DFT results

formula & symmetry & theory & remark & result \\
\hline
tetragonal InMn$_{2}$Rh & I4/mmm, No. 139 & r2SCAN & - & maximum local moment m$_{max}$ 3.96 Bohr magnetons; μ_0M_s 0.00 T; absolute value of the spin polarization at E$_{F}$ 0.0 %; energy of the lowest non-ferromagnetic order relative to the ferromagnetic state -13.8 meV per magnetic atom \\
colquiriite-type CaF$_{6}$FeLi & - & r2SCAN+U & the magnetic order is undecided & maximum local moment m$_{max}$ 4.10 Bohr magnetons; μ_0M_s 0.00 T; energy of the lowest non-ferromagnetic order relative to the ferromagnetic state 0.0 meV per magnetic atom \\